Simulation summary

| formula | space group | system | method | remark | result | measured |
|---|---|---|---|---|---|---|
| L10 FeNi | P4/mmm | +2% biaxial strain in the (001) plane | LDA (VWN) | - | electronic density of states near the Fermi level (within about 0.2 eV) 0.704 states/eV per atom; ⟨vF⟩ 4.180 10⁵ m/s; spin polarization near EF -37.05 %; highest spin magnetic moment among all atomic sites 2.541 μ_B | unstrained Fe0.5Ni0.5 (alloy, Fm-3m): ordered moment 2.6 μB (for Fe, neutron diffraction and magnetometry) |
| orthorhombic HfMoN2 | Pnnm, no. 58 | - | r2SCAN | - | electronic density of states near the Fermi level (within about 0.2 eV) 0.412 states/eV per atom | - |
| Pb4C3Ge | P-4m2 | +3% biaxial strain in the (001) plane, other dimensions held | PBEsol | doubtful | electronic density of states near the Fermi level (within about 0.2 eV) 0.185 states/eV per atom; ΔE vs. the undeformed cell 17.32 meV atom⁻¹ | - |
| rhombohedral GaBNSb | R3m, no. 160 | on the lattice of AlBNSb | r2SCAN+rVV10 | - | electronic density of states near the Fermi level (within about 0.2 eV) 0.124 states/eV per atom | - |
| orthorhombic TiWAl4 | F222, no. 22 | - | r2SCAN | - | electronic density of states near the Fermi level (within about 0.2 eV) 0.584 states/eV per atom; spin polarization near EF 5.08 %; highest spin magnetic moment among all atomic sites 0.872 μ_B | - |
| orthorhombic Pt3Zn5 | Pmm2, no. 25 | +1.5% biaxial strain in the (001) plane | PBE | - | electronic density of states near the Fermi level (within about 0.2 eV) 0.342 states/eV per atom; ΔE vs. the undeformed cell 3.971 meV atom⁻¹; half-trace of the in-plane stress tensor (compression negative) 2.923 GPa | - |
| L10 PtHg | - | - | PBEsol | - | electronic density of states near the Fermi level (within about 0.2 eV) 0.272 states/eV per atom; polycrystalline shear modulus in the Voigt-Reuss-Hill approximation 40.37 GPa; Young's modulus (Voigt–Reuss–Hill average) 112.6 GPa; elastic tensor component C11 247.6 GPa; elastic tensor component C12 126.3 GPa; elastic tensor component C13 160.4 GPa | - |
| orthorhombic ordered Hf0.5Zr0.5WNb | Imm2, no. 44 | - | PBE | - | electronic density of states near the Fermi level (within about 0.2 eV) 0.905 states/eV per atom | - |
| orthorhombic PdAuSn8 | C222, no. 21 | - | rev-vdW-DF2 | - | electronic density of states near the Fermi level (within about 0.2 eV) 0.418 states/eV per atom | - |
| hexagonal Ru2C3 | P6_3/mmc, no. 194 | - | PW91 | - | electronic density of states near the Fermi level (within about 0.2 eV) 0.576 states/eV per atom | - |
| tetragonal yttrium nickel borocarbide (YNi2B2C) | I4/mmm, no. 139 | - | PBE | - | electronic density of states near the Fermi level (within about 0.2 eV) 0.493 states/eV per atom | - |
| TiSnSe4 | - | 2D sheet | PBE+SOC | - | electronic density of states near the Fermi level (within about 0.2 eV) 0.244 states/eV per atom | - |
| C54 TiSi2 | Fddd | +2% uniaxial strain along [001] | PBE | - | electronic density of states near the Fermi level (within about 0.2 eV) 0.388 states/eV per atom; uniaxial normal stress (compression negative) 7.182 GPa | - |
| cubic germanium(II) selenide (GeSe) | F-43m, no. 216 | - | rev-vdW-DF2 | - | electronic density of states near the Fermi level (within about 0.2 eV) 0.200 states/eV per atom; ⟨vF⟩ 3.632 10⁵ m/s; ΔE relative to Pnma 300.8 meV atom⁻¹ | - |
| cubic AuInSn | F-43m, no. 216 | - | RPBE | - | electronic density of states near the Fermi level (within about 0.2 eV) 0.376 states/eV per atom; ⟨vF⟩ 10.49 10⁵ m/s | - |
| orthorhombic YVB4 | Pmmm, no. 47 | on the lattice of YNbB4 | PBEsol | - | electronic density of states near the Fermi level (within about 0.2 eV) 0.296 states/eV per atom | - |
| MgSn2CdS4 | Cmmm | - | PBE+D3(BJ) | - | electronic density of states near the Fermi level (within about 0.2 eV) 0.144 states/eV per atom | - |
| tetragonal CoAu3AgCd3 | P4mm, no. 99 | -2.4% uniaxial strain along [001] | PBE | - | electronic density of states near the Fermi level (within about 0.2 eV) 0.554 states/eV per atom; spin polarization near EF -47.86 %; highest spin magnetic moment among all atomic sites 1.552 μ_B; ΔE vs. the undeformed cell 1.025 meV atom⁻¹; uniaxial normal stress (compression negative) -0.692 GPa | - |
| Rb2Sn2H5Br | P4/mmm | - | PBE | doubtful | electronic density of states near the Fermi level (within about 0.2 eV) 0.061 states/eV per atom | - |
| Pb3C2Ge | Imm2 | - | PW91 | - | electronic density of states near the Fermi level (within about 0.2 eV) 0.160 states/eV per atom | - |
| rock-salt ScN | Fm-3m | - | LDA | - | electronic density of states near the Fermi level (within about 0.2 eV) 0.032 states/eV per atom | - |
| cubic WNi2Al | Fm-3m, no. 225 | at 12 GPa | AM05 | - | electronic density of states near the Fermi level (within about 0.2 eV) 0.618 states/eV per atom | - |
| rhombohedral PtNiTe2 | R3m, no. 160 | +2.25% biaxial strain in the (0001) plane, other dimensions held | r2SCAN+rVV10 | - | electronic density of states near the Fermi level (within about 0.2 eV) 0.505 states/eV per atom; ⟨vF⟩ 6.966 10⁵ m/s | - |
| tetragonal Be3MnCoZn3 | P-4m2, no. 115 | - | PBE | - | electronic density of states near the Fermi level (within about 0.2 eV) 0.506 states/eV per atom; spin polarization near EF 9.26 %; highest spin magnetic moment among all atomic sites 2.029 μ_B | - |